{"compound": "AlGe2AsO8", "space_group": "C2/c", "method": "r2SCAN+rVV10", "calculated least direct gap [eV]": 2.90}
{"compound": "monoclinic GaWO4F", "space_group": "C2/c", "method": "HSE06", "calculated least direct gap [eV]": 5.65, "calculated band gap with spin-orbit coupling [eV]": 5.39}